Task: estimate the r²SCAN result for CsNiTe (Pnma).
Answer: heat of formation -0.63 eV atom⁻¹